gas-phase dissociative electron attachment e⁻ + Mo(iPr)Cl5 → Mo(iPr)Cl4⁻ + Cl; B2GP-PLYP-D3(BJ)//ωB97X-D3(BJ) (remark: not checked against measurements); 0 K thermochemical threshold energy: -1.76 eV
gas-phase dissociative electron attachment e⁻ + Si(NH2)(OMe) → Si(OMe) + NH2⁻; ωB97M-V//ωB97X-D3(BJ) (remark: not checked against measurements); 0 K thermochemical threshold energy: 3.85 eV
the gas-phase dissociative electron attachment e⁻ + TeH(tBu) → TeH⁻ + tBu; ωB97M-V//ωB97X-D3(BJ) (remark: not checked against measurements); 0 K thermochemical threshold energy: -0.02 eV
reaction GeH₂(SiH₃)(g) + e⁻ → GeH₂(g) + SiH₃⁻(g); CCSD(T)//ωB97X-D3(BJ) (remark: not checked against measurements); 0 K thermochemical threshold energy: 0.69 eV
the gas-phase ion-pair formation e⁻ + BH(OMe) → BH⁻ + OCH3⁺ (rearranged) + e⁻; r²SCAN-D4//ωB97X-D3(BJ) (remark: not checked against measurements); 0 K thermochemical threshold energy: 12.29 eV
the gas-phase ion-pair formation e⁻ + SbH2Ph → SbH2⁻ + Ph⁺ + e⁻; ωB97M-V//ωB97X-D3(BJ) (remark: not checked against measurements); 0 K thermochemical threshold energy: 9.57 eV
the gas-phase dissociative ionization e⁻ + RhF(CO)3 → Rh(CO)3⁺ + F + 2 e⁻; CCSD(T)//ωB97X-D3(BJ) (remark: not checked against measurements); 0 K thermochemical threshold energy: 11.77 eV
the gas-phase dissociative electron attachment e⁻ + PdI → Pd⁻ + I; B2GP-PLYP-D3(BJ)//ωB97X-D3(BJ) (remark: not checked against measurements; includes a large, rough spin-orbit shift); 0 K thermochemical threshold energy: 1.54 eV